## ordered WGe0.5Si1.5(010) slab in Amm2, film 9.2 angstroms in thickness
PET-OMat-S (machine-learned potential) results
specific surface energy: 1.85 J/m2

## Li2ClF(110) slab in P4/mmm, film 7.2 angstroms in thickness
SevenNet-l3i5 (machine-learned potential) results
remark: doubtful: the cells may differ in a second way, such as a distortion that only some of them made, so their differences needn't come from the stated change
specific surface energy: -0.11 J/m2

## Y2Al3As2(001) slab in C2/m, film 21.0 angstroms in thickness
PBEsol results
specific surface energy: 0.69 J/m2

## ordered CdS0.5Se0.5(110) slab in P4/mmm, film 8.2 angstroms in thickness
RPBE results
remark: doubtful: it includes the strain energy of another functional's geometry
specific surface energy: 0.09 J/m2

## cesium chlorostannate(111) slab in Fm-3m, film 11.5 angstroms in thickness
LDA results
specific surface energy: 0.12 J/m2

## NbMo(010) slab in Cmmm, film 4.6 angstroms in thickness
r2SCAN results
specific surface energy: 2.60 J/m2

## W2MoSi6(001) slab in C222, film 19.8 angstroms in thickness
r2SCAN results
remark: doubtful: it includes the strain energy of another functional's geometry
specific surface energy: 2.13 J/m2

## Ni3Sn4 in C2/m, (001) surface, 10.2 Å film
PW91 results
remark: doubtful: it includes the strain energy of another functional's geometry
specific surface energy: 0.84 J/m2

## Pb3Cd2SeTe4(11-20) slab in R-3m, film 6.6 angstroms in thickness
MACE-MPA-0 (machine-learned potential) results
specific surface energy: 0.28 J/m2

## IrCo2(100) slab in Immm, film 6.4 angstroms in thickness
revPBE results
remark: doubtful: it includes the strain energy of another functional's geometry
specific surface energy: 2.63 J/m2

## MnCo(11-20) slab in P-6m2, film 4.9 angstroms in thickness
PBEsol results
remark: doubtful
specific surface energy: 3.78 J/m2

## ordered In0.5Al0.5Sb(11-20) slab in R3m, film 6.7 angstroms in thickness
PBE results
remark: doubtful: it includes the strain energy of another functional's geometry
specific surface energy: 0.47 J/m2

## TiSiC2(11-20) slab in P63mc, film 8.1 angstroms in thickness
PBEsol results
remark: doubtful: it includes the strain energy of another functional's geometry
specific surface energy: 2.24 J/m2

## ordered Mg0.25Zn0.75O(010) slab in Amm2, film 7.8 angstroms in thickness
PBEsol results
remark: doubtful: the cell's symmetry or starting geometry may have kept it from a lower structure
specific surface energy: 2.80 J/m2

## aluminium nitride(10-10) slab, film 8.1 angstroms in thickness
PBE+D2 results
remark: doubtful: it includes the strain energy of another functional's geometry
specific surface energy: 2.54 J/m2

## LiCdO2(11-20) slab in R-3m, film 8.0 angstroms in thickness
PBEsol results
specific surface energy: 0.96 J/m2

## indium gallium zinc oxide(11-20) slab in R3m, film 8.3 angstroms in thickness
PBEsol results
specific surface energy: 1.12 J/m2

## Cu2Ni3Sn2(001) slab in C2/m, film 9.7 angstroms in thickness
MACE-MPA-0 (machine-learned potential) results
specific surface energy: 1.02 J/m2

## rock-salt AlAs in Fm-3m, (001) surface, 7.9 Å film
r2SCAN results
specific surface energy: 0.55 J/m2

## stannous sulfide(010) slab in Pnma, film 4.0 angstroms in thickness
PET-OMat-S (machine-learned potential) results
specific surface energy: 0.21 J/m2

## ordered AlP0.5As0.5(11-20) slab in R3m, film 9.9 angstroms in thickness
SCAN results
remark: doubtful: it includes the strain energy of another functional's geometry
specific surface energy: 0.95 J/m2

## gallium monoarsenide(110) slab, film 4.0 angstroms in thickness
revPBE results
remark: doubtful: it includes the strain energy of another functional's geometry
specific surface energy: 0.34 J/m2
expt.: surface energy = 0.86 J/m² (zinc-blende, (110) face)

## YNaOS in P3m1, (11-20) surface, 8.5 Å film
r2SCAN results
remark: doubtful: it includes the strain energy of another functional's geometry
specific surface energy: 0.44 J/m2

## WNb(010) slab in Cmmm, film 18.2 angstroms in thickness
PET-OMat-S (machine-learned potential) results
specific surface energy: 2.59 J/m2

## CdZnSSe(11-20) slab in P3m1, film 8.2 angstroms in thickness
PBEsol+D3(BJ) results
remark: doubtful: it includes the strain energy of another functional's geometry
specific surface energy: 0.57 J/m2

## stishovite (silicon(IV) oxide), (001) face, film 4.0 angstroms in thickness
PBE results
remark: doubtful: it includes the strain energy of another functional's geometry
specific surface energy: 2.80 J/m2
expt.: SiO2 (amorphous): mean surface energy = 0.27 J/m² (surface enthalpy)

## bct indium metal(100) slab, film 3.8 angstroms in thickness
PET-OMat-S (machine-learned potential) results
remark: doubtful
specific surface energy: 0.49 J/m2
expt.: In (I4/mmm): mean surface energy = 0.63 J/m² (generally measured just below the melting point)

## B1 hafnium(III) nitride(001) slab, film 4.5 angstroms in thickness
r2SCAN+D3(BJ)-ATM results
specific surface energy: 1.86 J/m2

## hexagonal cesium cadmium tribromide(10-10) slab, film 19.8 angstroms in thickness
SevenNet-l3i5+D3(BJ) (machine-learned potential) results
specific surface energy: 0.14 J/m2

## ordered W0.5Mo0.5Si2(110) slab in Cmme, film 5.9 angstroms in thickness
LDA results
remark: doubtful: it includes the strain energy of another functional's geometry
specific surface energy: 2.80 J/m2

## ordered GeS0.4Te0.6(010) slab in Cm, film 4.0 angstroms in thickness
PET-OMAD-S (machine-learned potential) results
specific surface energy: 0.23 J/m2

## hcp elemental lead(0001) slab in P63/mmc, film 14.9 angstroms in thickness
PBEsol results
specific surface energy: 0.45 J/m2
expt.: Pb (fcc, Fm-3m): mean surface energy = 0.61 J/m² (best value, extrapolated to 0 K)